crystal	space group	functional	remark	alloy formation enthalpy from the Cmcm parent compounds TiBr₂I and TiCl₂I [meV/atom]
Ti₂Br₃ClI₂	Pm, #6	LDA	doubtful: it includes the strain energy of another functional's geometry	2.642